DFT results

TaNbO5 in P2/m, #10, +1% (100) biaxial strain | LAK (remark: doubtful) | CBM effective mass 0.73 mₑ
ordered CdSe0.25Te0.75 in R3m, #160 | PBE (remark: doubtful: the gap is so narrow that the bands may be inverted) | CBM effective mass 0.04 mₑ
fluorite cadmium difluoride, uniaxial strain ∥ [110]: -4.5% | vdW-DF-C09 | CBM effective mass 0.36 mₑ [experiment: unstrained CdF2 (Fm-3m): electron mass 0.4 m_e]
GeO2 in Cc, +1.5% biaxial strain in the (001) plane | LDA | CBM effective mass 0.52 mₑ
SnPtS4 in P3m1, #156 | LDA | CBM effective mass 0.54 mₑ
KLaSn2O6 in I-42m, #121 | PBEsol | CBM effective mass 0.32 mₑ
GaBP2 in R3m, +1.6% biaxial strain in the (0001) plane | PBE+D3 | CBM effective mass 0.33 mₑ
Ba2TiSnO6 in P4/mmm, #123, uniaxial strain ∥ [001]: +2% | r²SCAN | CBM effective mass 0.39 mₑ
Li2TaNbO6 in R3, at 6 GPa | PBE (remark: doubtful: the result may have an error that comes from the set-up or the analysis) | CBM effective mass 1.46 mₑ
silicon(IV) oxide (SiO2) in C2221, #20, -3% (100) biaxial strain | PBEsol | CBM effective mass 0.54 mₑ [experiment: SiO2 (amorphous): electron mass 0.5 m_e (film, tunnelling effective mass, thermally grown thin oxide, Fowler-Nordheim tunnelling)]
ordered Sc0.8In0.2N in Immm, #71, uniaxial strain ∥ [001]: +1.2% | LDA | CBM effective mass 0.28 mₑ
ordered Cd0.2Zn0.8O in Cm, #8, +1.6% (001) biaxial strain | PBEsol (remark: doubtful: the gap is so narrow that the bands may be inverted) | CBM effective mass 0.06 mₑ
rocksalt silver monobromide in Fm-3m, #225, +0.5% (111) biaxial strain | r²SCAN | CBM effective mass 0.22 mₑ [experiment: unstrained AgBr (Fm-3m): electron mass 0.29 m_e (polaron)]
TlGaSeTe in Fmmm, #69 | r²SCAN | CBM effective mass 0.63 mₑ
ZrSi5N8 in I-4, #82 | GLLB-SC | CBM effective mass 0.40 mₑ
ordered Sc0.5Al0.5N in P4/mmm, #123, -0.8% (110) biaxial strain | WC | CBM effective mass 0.21 mₑ